[DFT-PBE] rocksalt zirconium monocarbide [Fm-3m]: average DOS within approximately ±0.2 eV of the Fermi level = 0.153 states/eV per atom, average Fermi velocity = 5.657 10⁵ m/s
[DFT-PBE] Rb4TiSe4 [P-43m], on the lattice of Cs4TiSe4: calculated bandgap = 2.24 eV
[DFT-PBEsol] magnesium carbodiimide [R-3m]: mean atomic volume = 10.9 A^3/atom
[PET-OMat-S (machine-learned potential)] CdHgS2 [Pmn21]: mean atomic volume = 26.6 A^3/atom